Computed values

compound & space group & method & remark & result \\
\hline
HgPb2S6Sn3 & C2/m, #12 & DFT (LDA) & doubtful: it includes the strain energy of another functional's geometry & formation energy -0.5 eV per atom \\
FeMnNiPt3 & P4mm, #99 & DFT (LDA) & not the ground state & magnetization M 1.0 μ_B/atom \\